- Ca$_6$S$_5$Se [#12]: r²SCAN hole effective mass (harmonic mean over directions) 0.510 m₀
- Na$_2$TeBr$_4$I$_2$ [#12]: optB86b-vdW hole effective mass (harmonic mean over directions) 3.047 m₀
- Al$_2$Ga$_2$SiO$_8$ [#12]: GGA-PBEsol hole effective mass (harmonic mean over directions) 3.329 m₀, shear modulus (VRH average) 99.74 GPa, aggregate Young's modulus Y (VRH) 252.8 GPa, maximum zone-centre vibrational frequency of the computational cell 861.2 cm-1, mixing enthalpy with respect to C2/m Al$_4$SiO$_8$ and C2/m Ga$_4$SiO$_8$ -14.60 meV atom⁻¹, Poisson's ratio (Hill) 0.267
- Ga$_2$Sb$_2$TeS$_3$Se$_2$ [#1]: WC hole effective mass (harmonic mean over directions) 1.408 m₀
- Pb$_3$HgSTe$_3$ [#6]: LDA hole effective mass (harmonic mean over directions) 0.341 m₀, maximum zone-centre vibrational frequency of the computational cell 216.5 cm-1
- TlK4CuO2S [P4/mmm]: PBEsol+U (remark: doubtful) hole effective mass (harmonic mean over directions) 3.130 m₀
- BiPTe$_2$S [#10]: r²SCAN+D3(BJ) (remark: doubtful: the gap is so narrow that the bands may be inverted) hole effective mass (harmonic mean over directions) 0.272 m₀
- AgKH$_2$ (silver potassium hydride) [#160]: r²SCAN hole effective mass (harmonic mean over directions) 0.963 m₀
- CsRbK$_2$I$_4$ (cesium rubidium potassium iodide) [#10]: BEEF-vdW hole effective mass (harmonic mean over directions) 1.335 m₀, shear modulus (VRH average) 5.35 GPa, aggregate Young's modulus Y (VRH) 13.65 GPa, Poisson's ratio (Hill) 0.275, isotropic aggregate V$_P$ 2.333 km/s
- K2LiInBr2Cl4 [P1]: GGA-PBEsol (remark: doubtful) hole effective mass (harmonic mean over directions) 6.759 m₀
- In$_2$Al$_2$P$_3$Sb [#160]: r²SCAN+rVV10 hole effective mass (harmonic mean over directions) 0.254 m₀
- Mg$_4$NbPN$_6$ [#8]: optPBE-vdW hole effective mass (harmonic mean over directions) 1.669 m₀
- CsZnAs (cesium zinc arsenide) [#187]: PBEsol+D3(BJ) hole effective mass (harmonic mean over directions) 0.171 m₀
- Sr$_3$BrCl$_5$ [#38]: GGA-PBEsol (remark: doubtful) hole effective mass (harmonic mean over directions) 2.009 m₀
- K2SiGeH6 [Pm]: GGA-PBEsol hole effective mass (harmonic mean over directions) 1.623 m₀, shear modulus (VRH average) 8.72 GPa, aggregate Young's modulus Y (VRH) 21.52 GPa, Poisson's ratio (Hill) 0.234, isotropic aggregate V$_P$ 3.576 km/s
- RbBeP (rubidium beryllium phosphide) [#187]: r²SCAN (remark: doubtful) hole effective mass (harmonic mean over directions) 0.447 m₀
- HgPb$_2$Br$_4$ (mercury lead bromide) [#12]: GGA-PBEsol hole effective mass (harmonic mean over directions) 0.318 m₀, shear modulus (VRH average) 4.67 GPa, aggregate Young's modulus Y (VRH) 12.15 GPa, Poisson's ratio (Hill) 0.300, isotropic aggregate V$_P$ 1.645 km/s
- RbMg$_4$P$_2$As [#123]: PBEsol+D3(BJ) (remark: doubtful) hole effective mass (harmonic mean over directions) 0.824 m₀
- TaNbO$_2$I$_6$ [#8]: r²SCAN+D3(BJ) (remark: doubtful) hole effective mass (harmonic mean over directions) 0.851 m₀
- CsInZrF$_6$ (cesium indium zirconium fluoride) [#5]: GGA-PBEsol (remark: doubtful) hole effective mass (harmonic mean over directions) 4.667 m₀
- Be$_2$SnSiP$_4$ [#82]: r²SCAN hole effective mass (harmonic mean over directions) 0.271 m₀
- CaMgBiCl (calcium magnesium bismuth chloride) [#166]: PBEsol+D3 hole effective mass (harmonic mean over directions) 0.291 m₀, shear modulus (VRH average) 22.64 GPa, aggregate Young's modulus Y (VRH) 57.91 GPa, single-crystal elastic constant C11 69.36 GPa, single-crystal elastic constant C12 33.78 GPa
- Na$_3$GaP$_2$O$_8$ [#12]: GGA-PBEsol hole effective mass (harmonic mean over directions) 1.891 m₀, shear modulus (VRH average) 46.46 GPa, aggregate Young's modulus Y (VRH) 118.1 GPa, Poisson's ratio (Hill) 0.271, isotropic aggregate V$_P$ 6.505 km/s
- Ag$_3$In$_2$GaTe$_6$ (silver indium gallium telluride) [#5]: r²SCAN+D3(BJ)-ATM (remark: doubtful: the gap is so narrow that the bands may be inverted) hole effective mass (harmonic mean over directions) 0.107 m₀
- RbLiH$_2$I$_4$ [#23]: LDA hole effective mass (harmonic mean over directions) 0.612 m₀
- Hf-Pd-Pb compound HfPdPb [#216]: GGA-PBEsol (remark: doubtful: the gap is so narrow that the bands may be inverted) hole effective mass (harmonic mean over directions) 0.420 m₀
- K$_2$NaRbAg$_2$Bi$_2$ [#6]: r²SCAN hole effective mass (harmonic mean over directions) 1.715 m₀, maximum zone-centre vibrational frequency of the computational cell 168.7 cm-1, mixing enthalpy with respect to Pm K$_3$RbAg$_2$Bi$_2$ and Pm Na$_3$RbAg$_2$Bi$_2$ 2.662 meV atom⁻¹
- Pb$_2$HfTiO$_6$ (lead hafnium titanium oxide) [#44]: GGA-PBEsol hole effective mass (harmonic mean over directions) 1.177 m₀, shear modulus (VRH average) 48.76 GPa, aggregate Young's modulus Y (VRH) 128.3 GPa, Poisson's ratio (Hill) 0.316, isotropic aggregate V$_P$ 4.557 km/s
- CaZn$_2$As$_2$ (calcium zinc arsenide) [#164], biaxial ε$_∥$ = -2%, (0001) plane: LDA hole effective mass (harmonic mean over directions) 0.142 m₀
- NaCa$_2$BiO (sodium calcium bismuth oxide) [#123]: GGA-PBEsol hole effective mass (harmonic mean over directions) 0.153 m₀, shear modulus (VRH average) 42.49 GPa, aggregate Young's modulus Y (VRH) 100.8 GPa, single-crystal elastic constant C11 108.0 GPa, single-crystal elastic constant C12 35.67 GPa
- Cd$_3$Hg$_2$S$_4$Te [#44]: HSE (remark: doubtful) hole effective mass (harmonic mean over directions) 0.514 m₀
- Hg3Mg4Se7 [R3]: SOGGA hole effective mass (harmonic mean over directions) 0.271 m₀